According to DFT-r2SCAN, the (10-10) surface of Mg5In (R32) (4.7 Å film) has a density of states within about 0.2 eV of the Fermi level of 0.525 states/eV per atom.

According to PET-MAD-S 1.6 (machine-learned potential), the neutral Va_V defect in VTi2CN2 (I4/mmm, No. 139) (30-atom cell, chemical potentials of the pure elements) has a formation energy of 3.41 eV.

At the DFT-PBEsol level, the (11-20) surface of Co2AgCu (R3m) (5.2 Å film) shows a magnetic moment of 0.87 μB/atom.

At the DFT-r2SCAN level, the (10-10) surface of CrTaGe (P-62m, No. 189) (5.8 Å thick film) shows a surface energy of 2.20 J/m2.